DFT results

HfO₂/SiO₂ on (001) Si₀.₇₅Ge₀.₂₅ coherently strained to silicon, added F atom (bonded to 1 Si at 1.61 Å; 0.7 Å into the amorphous SiO2 from the Si0.75Ge0.25/SiO2 interface at the channel's lower face) at a Si dangling bond (backed by two Ge and one Si) with added F (charge 0; at the Si0.75Ge0.25/SiO2 interface at the channel's lower face) in a stack / HSE06 hybrid DFT (remark: one small model of the interface; the alloy is an ordered stand-in) / fluorine partial atomic charge (IAO scheme, ground state): -0.53 e
SiO₂/Si₀.₇₅Ge₀.₂₅(110) stack with the Si₀.₇₅Ge₀.₂₅ coherently strained to silicon, added F atom (bonded to 1 Si at 1.58 Å; 5.8 Å into the amorphous SiO2 from the interface) at an O dangling bond (backed by one Si) with F in place of the O (charge 0; 5.8 Å into the amorphous SiO2 from the interface) in a stack / HSE06 hybrid DFT (remark: one small model of the interface) / fluorine partial atomic charge (IAO scheme, ground state): -0.54 e